Calculated properties

formula; system; functional; remark; result
La2Si2O7 with an amorphous structure; reaction La-O + HBr → La-Br + H-O of one molecule with one La-O bond, site: one bond selected for low TS energy, length: 2.41 Å, attacked La neighbours: 7 O, leaving O neighbours: 1 Si + 2 La, angles to the bond at O: 97°, 121°; PBE0-D3(BJ) on r2SCAN+rVV10 geometries; "the same calculation in r2SCAN+rVV10 missed its lab check on reaction energies; a learned potential made the glass; other bonds change too; the search is unsure in glasses with a metal; the molecule falls apart with no barrier; the attacked bond doesn't fully break"; reaction energy relative to the gas-phase molecule and the pristine glass (negative = exothermic) -1.53 eV
the reaction Al(iPr-amd)(CH3)2* → Al(CH3)2* + iPr-amd* on Al-terminated NiAl(100); iPr-amd: N,N'-diisopropylacetamidinate; RPBE//rev-vdW-DF2; this method puts whole depositions too far uphill; reaction energy with each species adsorbed separately -1.24 eV
the reaction N2H4* → 2 NH2* on Ru(10-15) precovered with 8.9 O per nm²; 1.35 nm² cell; rev-vdW-DF2; "not checked against measurements; the layer rearranges into a higher form than its reference, and a lower one may exist; the search may have missed a lower arrangement of the layer"; reaction energy with each species adsorbed separately -1.25 eV
elementary step Al(CH3)3* → Al(CH3)2* + CH3* over the Al/Rh termination of RhAl(110) after deposition of 15.8 Al atoms per nm²; A = 1.01 nm²; r2SCAN+rVV10//rev-vdW-DF2; "this method puts whole depositions too far uphill; the surface itself rearranges"; reaction energy with each species adsorbed separately -0.11 eV